## Sr2Ag2Sn in C2/c, No. 15, (0 0 1)-oriented surface, terminated by 2 Ag, with Sr beneath and, on the other side, Sr-terminated, with Sn beneath
r²SCAN results
avg. surface energy γ_s: 0.72 J/m²
mean tensile surface stress averaged over in-plane directions: 0.7 N/m

## CuV2S4 in Fd-3m, No. 227, (3 1 1)-oriented surface, terminated by 2 S (out of 3 S), with S beneath and, on the other side, terminated by S (out of 3 S), with V beneath
r²SCAN results
avg. surface energy γ_s: 0.58 J/m²
mean tensile surface stress averaged over in-plane directions: 0.5 N/m

## CuGePSe in R3m, No. 160, (10-11)-oriented surface, terminated by a half layer of Ge, with P beneath and, on the other side, terminated by a half layer of Ge, with Se beneath
r²SCAN results
avg. surface energy γ_s: 0.67 J/m²
mean tensile surface stress averaged over in-plane directions: 0.8 N/m

## MgAuGa in P-62m, (11-20) surface, ending in half a plane of Ga over 2 Ga and, on the other side, ending in half a plane of Ga over 2 Mg
r²SCAN results
avg. surface energy γ_s: 1.09 J/m²
mean tensile surface stress averaged over in-plane directions: 0.5 N/m

## Y2Cu2O5 in Pna21, (001) surface, ending in half a plane of O over Cu
r²SCAN results
avg. surface energy γ_s: 1.07 J/m²
empty surface state depth below E_C: 0.89 eV
mean tensile surface stress averaged over in-plane directions: -0.8 N/m

## Mg2Pt in I4/mcm, (110) surface, ending in Mg over 2 Pt and, on the other side, ending in 2 Mg over Mg
r²SCAN results
avg. surface energy γ_s: 1.12 J/m²
mean tensile surface stress averaged over in-plane directions: 0.5 N/m

## Y6Si2TeSe3 in C2/m, No. 12, (1 0 0)-oriented surface, Se-terminated, with Y2Si beneath and, on the other side, Y-terminated, with TeSe beneath
r²SCAN+rVV10 results
avg. surface energy γ_s: 0.78 J/m²
mean tensile surface stress averaged over in-plane directions: 1.4 N/m

## Ti3Zn3N in Fd-3m, (111) surface, ending in N (out of Zn3N) over Zn and, on the other side, ending in 3 Zn (out of Zn3N) over Zn
r²SCAN results
avg. surface energy γ_s: 1.97 J/m²
mean tensile surface stress averaged over in-plane directions: 0.6 N/m

## Cu3MgFe2O8 in R-3m, No. 166, (10-11)-oriented surface, terminated by a half layer of O, with Fe beneath and, on the other side, terminated by a half layer of O, with O beneath
r²SCAN results
avg. surface energy γ_s: 1.75 J/m²
mean tensile surface stress averaged over in-plane directions: 1.4 N/m

## SrB12H12 (strontium dodecahydro-closo-dodecaborate) in P31c, No. 159, (11-20)-oriented surface, terminated by H (out of BH2), with H (out of BH), H, B (out of BH), BH, B, BH (out of BH2) and BH beneath and, on the other side, terminated by H (out of BH2), with H (out of BH), H, B (out of BH), H, B, B, BH (out of BH2) and BH beneath
r²SCAN results
avg. surface energy γ_s: 0.16 J/m²
height of occupied surface states above the valence-band maximum (VBM): 0.28 eV
empty surface state depth below E_C: 0.37 eV
mean tensile surface stress averaged over in-plane directions: 0.0 N/m

## LaMgNiSn2 in P4/nmm, No. 129, (0 0 1)-oriented surface, terminated by a half layer of Sn, with La beneath and, on the other side, terminated by a half layer of Sn, with 2 Mg beneath
r²SCAN results
avg. surface energy γ_s: 1.24 J/m²
mean tensile surface stress averaged over in-plane directions: 0.7 N/m

## Ir3Se8 in R-3, No. 148, (10-11)-oriented surface, terminated by 2 Se, with 2 Ir beneath and, on the other side, terminated by 2 Se, with Ir beneath
r²SCAN results
avg. surface energy γ_s: 0.77 J/m²
mean tensile surface stress averaged over in-plane directions: 1.2 N/m

## GaAlTeO6 in P42nm, No. 102, (1 0 1)-oriented surface, O-terminated, with Al beneath and, on the other side, O-terminated, with Ga, O, O and Te beneath
r²SCAN results
avg. surface energy γ_s: 1.36 J/m²
mean tensile surface stress averaged over in-plane directions: -0.7 N/m

## Sc2Rh5P2 in P4/mmm, No. 123, (1 0 1)-oriented surface, terminated by a half layer of Rh, with Sc, P, 2 Rh and ScRh beneath and, on the other side, P-terminated, with a half layer of Rh and ScRh beneath
r²SCAN results
avg. surface energy γ_s: 2.12 J/m²
mean tensile surface stress averaged over in-plane directions: 1.5 N/m

## Be2Sn2As3P in C2, (11-1) surface, ending in P over BeSn and, on the other side, ending in As over Be
r²SCAN results
avg. surface energy γ_s: 0.88 J/m²
empty surface state depth below E_C: 0.45 eV
mean tensile surface stress averaged over in-plane directions: 0.5 N/m

## Fe2Al in P-3m1, No. 164, (10-10)-oriented surface, Al-terminated, with Fe beneath and, on the other side, Fe-terminated, with Fe beneath
r²SCAN results
avg. surface energy γ_s: 2.36 J/m²
mean tensile surface stress averaged over in-plane directions: 2.4 N/m